Calculated properties

Compound, Symmetry, Case, Method, Conduction band minimum below the vacuum level [eV]
Pb4 S1 Se4 Sn1(100) surface, I4/m, 9.5 Å film, MS-B86bl, 3.44